Relaxed structures from a DFT study of the gas-phase ligand exchange Hf(N(CH3)2)4 + Al(CH3)3 → Hf(N(CH3)2)3(CH3) + Al(N(CH3)2)(CH3)2

They can include metastable forms and fragments. Learned potentials proposed many of the starting structures.

The products' complex (1 Al, 11 C, 33 H, 1 Hf and 4 N atoms, singlet), relaxed in ωB97X-D3(BJ):
50
pbc="F F F"
Hf -0.293 0.609 0.567
C -0.186 0.386 -2.58
H 0.869 0.685 -2.503
H -0.298 -0.182 -3.522
H -0.807 1.295 -2.646
N -0.57 -0.423 -1.421
C -1.985 -0.801 -1.524
H -2.155 -1.531 -2.334
H -2.613 0.085 -1.713
H -2.333 -1.269 -0.589
C 2.418 2.109 -0.099
H 2.531 3.196 0.082
H 3.427 1.657 -0.045
H 2.058 1.982 -1.132
N 1.505 1.502 0.841
C 1.925 1.66 2.222
H 2.024 2.726 2.502
H 1.185 1.212 2.908
H 2.896 1.165 2.419
C -0.604 -2.575 1.456
H -1.563 -2.52 0.922
H -0.25 -3.62 1.389
H -0.8 -2.347 2.516
N 0.375 -1.642 0.884
C 1.611 -1.72 1.672
H 2.385 -1.074 1.238
H 1.439 -1.402 2.716
H 2.005 -2.754 1.704
C -2.956 2.145 0.088
H -3.316 2.937 0.776
H -3.466 2.303 -0.885
H -3.308 1.183 0.495
N -1.514 2.161 -0.039
C -1.044 3.423 -0.571
H -1.457 3.63 -1.58
H 0.053 3.431 -0.654
H -1.332 4.276 0.077
Al 0.605 -1.915 -1.011
C -0.132 -3.623 -1.653
H -1.166 -3.828 -1.329
H 0.484 -4.474 -1.31
H -0.127 -3.664 -2.758
C -1.446 0.305 2.484
H -1.749 1.286 2.894
H -2.376 -0.276 2.338
H -0.874 -0.219 3.27
C 2.438 -1.434 -1.552
H 2.544 -1.421 -2.651
H 2.779 -0.453 -1.182
H 3.161 -2.181 -1.178

The reactants' complex (1 Al, 11 C, 33 H, 1 Hf and 4 N atoms, singlet), relaxed in ωB97X-D3(BJ):
50
pbc="F F F"
Hf -0.403 0.133 0.018
C -1.034 2.033 2.439
H -1.518 1.105 2.777
H -0.278 2.321 3.197
H -1.802 2.832 2.424
N -0.438 1.842 1.133
C 0.184 3.052 0.633
H 1.025 3.386 1.272
H -0.54 3.889 0.58
H 0.576 2.897 -0.386
C -1.925 2.08 -1.868
H -1.475 2.793 -2.588
H -2.956 1.871 -2.218
H -2 2.587 -0.896
N -1.143 0.861 -1.76
C -1.086 0.184 -3.041
H -0.542 -0.769 -2.974
H -2.099 -0.047 -3.426
H -0.578 0.802 -3.81
C 2.728 0.978 0.29
H 3.775 0.621 0.264
H 2.402 1.02 1.337
H 2.72 2.006 -0.107
N 1.849 0.1 -0.49
C 2.192 0.201 -1.911
H 1.607 -0.513 -2.504
H 3.262 -0.021 -2.079
H 1.985 1.212 -2.305
C -2.158 -2.149 1.523
H -1.205 -2.692 1.583
H -2.558 -2.062 2.554
H -2.867 -2.784 0.954
N -1.981 -0.858 0.904
C -3.246 -0.155 0.776
H -3.101 0.844 0.333
H -3.73 -0.004 1.761
H -3.963 -0.7 0.13
Al 1.751 -1.69 0.191
C 0.209 -2.382 -0.928
H 0.624 -2.587 -1.93
H 0.049 -3.366 -0.45
H -0.821 -2.02 -1.093
C 3.364 -2.79 0.084
H 3.205 -3.795 0.511
H 4.207 -2.338 0.634
H 3.695 -2.933 -0.959
C 1.061 -1.267 2.031
H 0.228 -0.605 2.326
H 0.811 -2.242 2.483
H 1.937 -0.882 2.581
